DFT results

| Compound | Space group | Functional | Result |
|---|---|---|---|
| RbSnBr₂Cl | I4/mcm | r²SCAN+rVV10 | Vzz at the Br nucleus 20.5 ×10²¹ V/m²; asymmetry parameter of the electric field gradient at Br 0.01; magnitude of e²qQ/h at the Br site 153 MHz; Br NQR frequency ν_NQR (highest line) 76.4 MHz; Vzz at the Cl nucleus 10.2 ×10²¹ V/m²; asymmetry parameter of the electric field gradient at Cl 0.00 |
| Tl2CdSnSe4 | I-42m | r²SCAN+rVV10 | Vzz at the Tl nucleus -5.31 ×10²¹ V/m²; asymmetry parameter of the electric field gradient at Tl 0.22; Vzz at the Cd nucleus -4.63 ×10²¹ V/m²; asymmetry parameter of the electric field gradient at Cd 0.00; Vzz at the Sn nucleus -1.83 ×10²¹ V/m²; asymmetry parameter of the electric field gradient at Sn 0.00 |
| YMo2Al4 | I4/mmm | r²SCAN | C_abs/V of a small sphere in water (400–700 nm) 15 μm²/μm³; C_abs/V of a small sphere in water (700–1350 nm) 5.7 μm²/μm³ |
| LaScMgGa | F-43m | r²SCAN | volume per atom 24.4 Å³ per atom |